Calculations on H₃O⁺-mediated Hf–O bond hydrolysis in Hf(OH)₃–OHf(OH)₃ (HfO₂ cluster model) in aqueous solution (1 further explicit water, etchant at 1 mol/L, hydrolysis) with r2SCAN-D4/SMD//B3LYP-D4 (remark: this method missed its lab check; the metal has fewer neighbors than in many solids, so may react far more easily than its film; the metal may hold too few waters; with so few waters the separated reactants lie too high, so the etchant seems too reactive; ωB97M-V's barriers on metals are below measured ones; forms with a further bridge, which can be much lower, were left out) yield a Gibbs free energy barrier at 25 °C (largest rise from the reactants or any preceding minimum) of 56.0 kJ/mol and a log10 of the per-bond transition state theory rate in s⁻¹ at 25 °C in 1 M etchant of 3.0.

With DD-PBE0 on HSE06 geometries, we obtain for C_B in h-boron nitride [#194] (q = 0, S = 1/2, nearly C_3v, lattice parameters fixed at experimental values) a summed spin population Σρ(B) of 0.28 electrons, a summed spin population Σρ(C) of 0.57 electrons and a summed spin population Σρ(N) of 0.16 electrons.

Calculations on the reaction ethanedithiol → C2H5S2* + H* (by C-H scission; ethanedithiol = 1,2-ethanedithiol) on bare Ru(0001) (1.01 nm² cell) with r2SCAN+rVV10 (remark: this method missed its lab check on barriers) yield an activation energy from the adsorbed state of 0.47 eV and an energy of the transition state with respect to the separated reactants of -2.50 eV.

Calculations on the TiBr₄* + AlCl₃* → AlBrCl₃* + TiBr₃* step on the (110) surface of Al₃Ti with Al termination with harmonic transition-state theory on RPBE//rev-vdW-DF2 (remark: the program warned about an electronic state; close to its periodic image, so may depend on the cell's size) yield a log10 of the site-normalized forward rate constant in s⁻¹ at unit coverages, 200 °C of 1.2, a log10 of the site-normalized forward rate constant in s⁻¹ at unit coverages, 300 °C of 3.3, a log10 of the site-normalized forward rate constant in s⁻¹ at unit coverages, 400 °C of 4.7 and a log10 of the backward rate constant in site⁻¹ s⁻¹ at 300 °C and unit coverages of 7.9.

With rev-vdW-DF2 on r2SCAN+rVV10 geometries, we obtain for the reaction Si-CH3 + HCl → Si-Cl + CH4 of one molecule with one Si-CH3 bond in porous organosilicate glass (SiCOH) with two methyl groups to three Si (modelled as Si27C18O45H54) (at one 1.84 Å bond picked as typical, with the attacked Si bonded to 3 O and 1 C, and the leaving C to 3 H and 1 Si at angles of 111°, 111° and 112° to the bond) (remark: barely checked against measurements; the glass is a bond-switching model; probably about 0.2 eV too low, to judge by coupled cluster on molecules) a saddle-point energy (isolated molecule + pristine glass taken as zero) of 1.66 eV and a barrier height from the molecule's lowest-energy configuration adjacent to the bond of 1.97 eV.

With r²SCAN, we obtain for a Ga atom (bonded to 4 O; to 5 O without the defect; 2.97 Å from the defect) at an O vacancy (charge +2; the missing O was bonded to 3 Ga; nearest metals Ga at 2.0 Å, Ga at 2.1 Å, Ga at 2.7 Å, Ga at 3.0 Å and Ga at 3.0 Å) in amorphous Ga2O3 (remark: such values missed their lab check; a learned potential made the glass) a ⁷¹Ga NMR quadrupolar coupling parameter C_Q of 18.5 MHz and an asymmetry ηQ of the quadrupole coupling tensor of 0.68.

Calculations on H₃O⁺-mediated Si–O bond hydrolysis in Si(OSiH₃)F₂–OSiH₃ (SiO₂ cluster model) in aqueous solution (associative pathway, 3 additional explicit waters, etchant concentration 1 mol/L) with ωB97M-V/C-PCM//B3LYP-D4 (remark: this method missed its lab check; probably too high, as the hydronium must stay beside the bond) yield a Gibbs free energy of TS3 (H transfer) relative to the separated reactants at 25 °C of 85.7 kJ/mol, a Gibbs free energy change from the separated reactants to the fourth intermediate (an adduct) at 25 °C of 86.4 kJ/mol, a Gibbs free energy of the fifth intermediate (adduct) relative to the separated reactants at 25 °C of 83.1 kJ/mol, a free energy of the Si–O bond-breaking transition state TS4 relative to the isolated reactants at 25 °C of 90.2 kJ/mol and a Gibbs free energy of the product complex relative to the separated reactants at 25 °C of 67.6 kJ/mol.

With rev-vdW-DF2, we obtain for splitting of chemisorbed SiCl₃CH₃ into adsorbed SiCl₂CH₃ and a chlorine adatom on Si-terminated NiSi₂(111) (remark: not checked against measurements) a ΔE_rxn (species adsorbed separately) of -0.90 eV.

With transition-state theory on r2SCAN+rVV10, we obtain for the reaction [CHO2]* + HfCl4 → Cl* + [CHO2]HfCl3* at a full inhibitor layer of HCOOH (bound by HCOOH + OH* → CHO2* + H2O; 6.7 per nm²) on amorphous HfO₂ with 6.7 OH per 100 Å² of surface (cell footprint 1.19 nm², gas pressure set to 10 Pa) (remark: not checked against measurements; from a constrained structure, not a true saddle; one patch of a glass that a learned potential made; the constraint may raise the top; the top lies beyond the product, and no barrier on the way was located; with estimated vibrations) a log10 A (s⁻¹), reaction from the adsorbed state, 250 °C of 13.1.

With RPBE//rev-vdW-DF2, we obtain for the reaction Rh(acac)3* → Rh(CH3C(O)CHC(CH2)O)(acac)2* + H* on Rh(111) precovered with 15.9 Si per nm² (1.57 nm² cell, acac: acetylacetonate) (remark: it binds differently on the clean surface; the clean surface's cell may differ in width) a ΔETS relative to the clean surface (gas-phase reference for both) of 0.67 eV.

Calculations on gaseous MoCl3Br (name: bromotrichloromolybdenum) with ωB97M-V without VV10//ωB97X-D3(BJ) (remark: not checked against measurements) yield a mean electronic polarisability at zero frequency of 16.5 Å³.

Calculations on the CH₃NH₂ adsorbate on (021)-oriented C49 TiSi₂ terminated by its Si plane (lattice constants a < c < b) with rev-vdW-DF2 (remark: this method missed its lab check) yield an E_ads (negative if bound) of -1.01 eV and an E_f [CH₄(g)/NH₃(g)/H₂(g) reference] of 0.03 eV.

Calculations on the gas-phase dissociation SnH2(NMe2) → SnH2 + NMe2 with r2SCAN-D4//ωB97X-D3(BJ) (remark: not checked against measurements) yield a bond dissociation energy at 0 K of 1.62 eV.

With PBEsol on rescaled r2SCAN geometries, we obtain for a freestanding NW (wire axis ∥ [111], D = 0.99 nm) of cubic columbium [#229] (12-atom repeat unit) (remark: not checked against measurements; the relaxation wasn't fully converged) an energy ΔE above the bulk crystalline phase (T = 0 K) of 1.124 eV/atom and an effective surface energy γ_eff at 0 K (excess energy per nominal area) of 2.48 J/m².

Calculations on SiCl₃F/NiSi(111) with mixed Ni/Si termination with rev-vdW-DF2 yield a d(F–Si) in the adsorbate of 1.59 Å and a largest Si-Cl bond length inside the adsorbate of 2.03 Å.

With HSE06 ΔSCF on r2SCAN+rVV10 geometries, we obtain for an F atom (bonded to P of the surface) of reacted F2 (split into F (on P) and F (on In)) on pristine InP(110) (adsorption density 0.68 nm⁻²) (remark: not checked against measurements; other products may be lower) a F 1s binding energy shift relative to F bonded to F in gas-phase F₂ of -6.03 eV.

With LAK on r2SCAN geometries, we obtain for an O atom (bonded to 3 Ga at 1.83 to 2.02 Å) in In-Ga-O in the amorphous phase (In:Ga at. ratio 1:5) (pristine structure from quench run 2) (remark: such values missed their lab check; a learned potential made the glass) a ¹⁷O C_Q of 4.99 MHz.

With r2SCAN+rVV10, we obtain for HI adsorbed on the (0001) face of β-Si₃N₄ carrying 6.0 × 10¹⁴ cm⁻² NH₂ and 6.0 × 10¹⁴ cm⁻² NH (molecularly adsorbed at 0.67 per nm²) (remark: at best metastable, as a reacted form is lower in r2SCAN+rVV10) a shortest nonbonded I···N distance between adsorbate I and surface N of 3.26 Å and a largest I-H bond length change, adsorbed minus free molecule of 0.011 Å.

Calculations on F_O in zircon-type hafnium(IV) silicate (charge-state-specific ground-state geometry) with HSE (remark: a doubtful state; not checked against measurements) yield a lowest principal elastic dipole moment at charge -1 and EF = Ev (positive sign: defect expands the lattice) of 3.2 eV, a middle of the three eigenvalues of the elastic dipole P, charge state q = -1, Fermi level pinned at the VBM, P > 0 for expansion of 5.1 eV and a largest eigenvalue of the defect force-dipole tensor at charge -1, with the Fermi level at the valence band edge (positive when the defect expands the lattice) of 17.2 eV.

Calculations on one impact of a neutral 35 eV Ar atom on rearranged form of amorphous SiO2 with F (incident along the normal, aimed at a point 0.1 Å from the middle of the widest gap between the top atoms, on a line that passes 1.84 Å from F 0.5 Å below the top and 1.56 Å from O 1.2 Å below the top, slab at 0 K, at the moment of the greatest force on the projectile) with r2SCAN molecular dynamics (remark: the total energy wasn't well conserved; one trajectory, not a mean; a learned potential made the glass) yield an E_kin of the projectile of 9.16 eV.

Calculations on the reaction CH3* + H* → CH4(g) (recombinative desorption) at two bonded surface atoms (Si-CH3 and Si-H) on otherwise H-covered Si(110) (1.25 nm² cell) with rev-vdW-DF2//r2SCAN+rVV10 (remark: r2SCAN+rVV10 missed its lab check on barriers) yield an Ea (relative to the path's starting point) of 2.84 eV and a reverse activation energy from the adsorbed products of 1.22 eV.

With rev-vdW-DF2, we obtain for an ordered monolayer of the phosphonic acid C12H27O3P (R-PO(OH)2 → RPO3H* + ½ H2, R = dodecyl) on clean Ta(110) (coverage 3.72 molecules nm⁻², 2 per surface cell) (remark: this kind of calculation missed its lab check; such changes were mostly too negative) a ΔWF upon coating of -2.73 eV.

Calculations on perovskite SrTiO3 with 1 Sr vacancy and 1 O vacancy in 8 formula units (lowest arrangement found, stress-free, space group Cm, pseudocubic axes a ≤ b ≤ c) with r2SCAN+rVV10 (remark: this method missed its lab check; functionals disagree on whether it's polar; the cell is polar, so this may be a frozen ferroelectric's response; omits the quantum motion that keeps real SrTiO3 non-polar) yield a frequency of the soft mode polarized along a of 196 1/cm, a b-axis soft-mode frequency of 196 1/cm, a soft-mode frequency ωs in the c direction of 89 1/cm, a proportion of the ionic dielectric response along a arising from the soft phonon of 0.19, a b-axis soft-mode contribution normalized to the b-axis ionic dielectric constant of 0.19 and a ratio of the soft-mode dielectric strength to the ionic permittivity along c of 0.81.

With GGA-PBEsol, we obtain for Al-substituted m-phase HfO₂ (P21/c) with an Al cation fraction of 6.25% and a compensating O-vacancy fraction of 1.56% (0% biaxial strain relative to the polar phase's (111) plane, lowest-energy orientation for this phase, one Hf₃₀Al₂O₆₃ SQS cell) (remark: not checked against measurements; the monoclinic phase is strongly distorted) a total energy relative to the ferroelectric orthorhombic (Pca2_1) film of 12.4 meV per formula unit.

Calculations on the surface reaction Mo(cyclo[CCHCHCHCHCH])(C₆H₆)(ads) → Mo(C₆H₆)(ads) + cyclo[CCHCHCHCHCH](ads) on Mo₃Si(110) (Si termination) with harmonic transition-state theory on rev-vdW-DF2 (remark: this method missed its lab check on barriers) yield a log10 of the forward rate coefficient in s⁻¹ at 200 °C of 8.1, a log10 of the forward rate coefficient in s⁻¹ at 300 °C of 8.9, a log10 of the forward rate coefficient in s⁻¹ at 400 °C of 9.5 and a log10 of the backward rate constant in site⁻¹ s⁻¹ at 300 °C and unit coverages of 3.4.

With ωB97M-V//ωB97X-D3(BJ), we obtain for gas-phase cleavage of the As⁺–S bond in AsS⁺ to give As⁺ and S (remark: not checked against measurements; an atom's spin-orbit lowering may be too small) a fragmentation energy at 0 K of 5.74 eV.

With PBE0-D3(BJ)//ωB97X-D3(BJ), we obtain for the gas-phase dissociative ionization e⁻ + Hf(NMe2)(OH)2 → Hf(NMe2)(OH)⁺ + OH + 2 e⁻ (remark: not checked against measurements) a thermochemical threshold at 0 K of 11.39 eV.

With rev-vdW-DF2, we obtain for surface-bound Al(CH₃) on the (111) facet of nickel (lateral cell area: 0.85 nm²) (remark: not checked against measurements) an integral formation energy per adsorbate at 9.4 nm⁻², Al(s)/CH₄(g)/H₂(g) references of -0.76 eV and an integral formation energy per adsorbate at 10.6 nm⁻², Al(s)/CH₄(g)/H₂(g) references of -0.58 eV.

With HSE, we obtain for Feᵢ in gallium mononitride (charge +2, spin 2, about Cs symmetry, nucleus: Fe with 3 N at 1.93 to 2.08 Å and 6 Ga at 2.31 to 2.60 Å, part of the defect and with the most spin) (remark: transition-metal guests' couplings missed their lab check; the orbital term is left out, and may be large) a ⁵⁷Fe isotropic HFC constant of -15.3 MHz and an iron-57 axial hyperfine constant (A∥ − A_iso)/2 of 5.16 MHz.

Calculations on the reaction CH3CHCHC(CH3)O* → CH3CCHC(CH3)O* + H* on Si-terminated CoSi2(111) with harmonic transition-state theory on r2SCAN+rVV10//rev-vdW-DF2 (remark: the same calculation in rev-vdW-DF2 missed its lab check on barriers) yield a log10 of the forward rate coefficient in s⁻¹ at 200 °C of 8.0, a log10 of the forward rate coefficient in s⁻¹ at 300 °C of 8.9, a log10 of the forward rate coefficient in s⁻¹ at 400 °C of 9.6, a log10 of the backward rate constant in site⁻¹ s⁻¹ at 300 °C and unit coverages of 10.3 and a log10 of the reaction probability per incident gas molecule at 300 °C of 0.0.

Calculations on an In atom (with a share of the trapped electrons; neighbours O at 2.08, 2.16 and 2.22 Å; nearest metal In at 2.86 Å; 2.65 Å from the defect) at interstitial H (charge -1; as a hydroxyl; nearest metals Zn at 2.4 Å, In at 2.6 Å, In at 3.0 Å, Ga at 3.2 Å and Ga at 3.2 Å) in reduced-density amorphous InGaZnO₄ (ρ = 5.24 g cm⁻³) with r2SCAN ΔSCF (remark: not checked against measurements; a learned potential made the glass; metals trap two of the electrons, and in HSE06 such forms are almost never as stable as charge +1; includes a lasting rearrangement of the glass; without the cell's charged background, about 0.2 eV higher per unit of positive charge) yield an In 3d core-level binding energy shift relative to the In average in the defect-free film of 0.20 eV.

With r2SCAN+rVV10, we obtain for an Bi atom adsorbed on free-standing graphene containing a divacancy with 4 N-for-C substitutions around its edge (remark: this method missed its lab check) an E_sheet + E_free atom − E_sheet+atom at the most stable site of 2.85 eV, a ΔETS for atom permeation, referenced to the gas-phase atom of 1.01 eV, an energy of the Bi atom at its global minimum site, bulk Bi as reference of -0.30 eV, a transition-state energy for passing through the sheet, relative to bulk Bi of 3.56 eV, an energy of the lowest-energy site referenced to the adatom on the pristine sheet of -2.67 eV and an energy at the top of the pass-through path measured from the adatom state on the pristine monolayer of 1.19 eV.